Simulation summary

dehydrated a-SiO2 (strained, exposed Si sites, 1.4 free OH nm⁻²), surface Si atom (bonded to 4 O, and to N of the adsorbate; 1.5 Å below the adsorbate-free surface's top heavy atom) beside intact adsorbed SiH2(NEt2)2, at a coverage of 0.69/nm² / r2SCAN+rVV10 (remark: one small patch, and a learned potential made the glass; the surface is metastable, as it has a lower form; at best metastable, as a reacted form is lower) / shortest Si–O bond: 1.72 Å / maximum Si–O bond length: 1.74 Å / Si(surface)-N(adsorbate) bond distance: 1.94 Å